Calculated properties

We ran r2SCAN+rVV10 on a surface Ru atom (bonded to 9 Ru, and to Ga of the adsorbate; level with the adsorbate-free surface's top heavy atom; one of 3 alike) beside reacted GaEt3 (split into C2H5Ga (on Ru) and 2 × C2H5 (on Ru)) on bare Ru(0001) (coverage 0.99 per nm²) (remark: other products may be lower) and found that its length of the shortest ruthenium–ruthenium bond is 2.58 angstrom, its maximum Ru–Ru bond length is 2.81 angstrom and its interatomic distance of the Ru-Ga bond (substrate to adsorbate) is 2.50 angstrom.